Simulation summary

We ran OFR2 on Sc2SeTe2 (space group R3m) (biaxially strained by +2.4% in the (0001) plane, cell otherwise fixed) and found that its calculated smallest direct gap is 1.292 eV.
When Au2CdSeSiTe3 (space group P1) is calculated with DFT-r2SCAN, the calculated smallest direct gap is 1.299 eV.
We ran DFT-HSE06 on BiInSe6Zn3 (space group R3) and found that its calculated smallest direct gap is 2.364 eV.
When Cs2F6NNa (space group Fm-3m) (at p = 6 GPa) is calculated with DFT-HSE06, the calculated smallest direct gap is 4.374 eV and the hole mass (harmonic mean over directions) is 6.216 m_e.
We ran HSE06+D3(BJ) on C10H12N2Se4 (space group P-1) and found that its calculated smallest direct gap is 3.381 eV and its hole mass (harmonic mean over directions) is 2.111 m_e.
We ran HSE06+D3 on C5H5FBrN (space group P21/m) (at p = 3 GPa) and found that its calculated smallest direct gap is 3.480 eV and its hole mass (harmonic mean over directions) is 1.683 m_e.
We ran DFT-HSE06 on Br2I4Rb2W (space group I4/mmm) (remark: doubtful: a missing or small moment may come from starting with too little spin, or none) and found that its calculated smallest direct gap is 0.475 eV.
We ran HSE06+D3(BJ) on S3Ti (space group Cmcm) and found that its calculated smallest direct gap is 1.020 eV. In the lab, S3Ti (P21/m) shows a band gap of 1.3 eV.
We ran DFT-HSE06 on MoO6Y3 (space group R-3) (ε_biax = +3% in the (10-10) plane) (remark: doubtful: a missing or small moment may come from starting with too little spin, or none) and found that its calculated smallest direct gap is 1.399 eV.
When C8H6S2 (space group P21/c) (+1.5% strain applied along the [001] axis) is calculated with HSE06+D3, the calculated smallest direct gap is 3.590 eV, the hole mass (harmonic mean over directions) is 4.848 m_e, the energy relative to the unstrained cell is 0.027 meV/atom and the uniaxial stress, positive in tension is 0.004 GPa.
We ran HSE06+D3(BJ) on C4H6N6Se3 (space group C2/c) and found that its calculated smallest direct gap is 2.043 eV and its hole mass (harmonic mean over directions) is 1.804 m_e.
We ran DFT-HSE06 on HgMg3S3Te (space group P3m1) and found that its calculated smallest direct gap is 0.958 eV.